DFT results

zincblende ZnSe, H substituting for Se (H(Se)), charge +1, H relaxed off the site / HSE06 hybrid DFT / on-site force constant of H along the softest direction 1.4 eV/Å² / intermediate principal value of the onsite force-constant tensor Φ_ii of the hydrogen atom 2.1 eV/Å² / on-site spring constant k_max of hydrogen in the direction of greatest stiffness 4.9 eV/Å²